DFT results

r2SCAN molecular dynamics predicts that the recoil ejection of Zr from the surface of initially bare monoclinic ZrO2(-111), then modified (O replaced by 2 F: 3.0 per nm²) (kick along the outward normal to the Zr atom, which has 4 Zr-O and 3 Zr-F bonds to the surface and lies 1.76 Å below the highest atom, 1.33 nm² cell at 0 K) (remark: not checked against measurements; may be off, as the trajectory didn't conserve energy well; the free atom's calculated spin isn't the real one's; it passes close to another atom; a weaker kick sends it skimming sideways, and might free it in the end; from the kinematics of one elastic head-on hit from behind, so not a sputtering threshold) has an incident He ion energy E$_i$ at which T$_{max}$ reaches the recoil threshold of 122 eV, an incident Ne ion energy E$_i$ at which T$_{max}$ reaches the recoil threshold of 33.0 eV, an incident Ar ion energy E$_i$ at which T$_{max}$ reaches the recoil threshold of 23.1 eV, an incident Kr ion energy E$_i$ at which T$_{max}$ reaches the recoil threshold of 19.6 eV, an incident Xe ion energy E$_i$ at which T$_{max}$ reaches the recoil threshold of 20.3 eV and a minimum electron kinetic energy needed to reach the recoil threshold of 535 keV.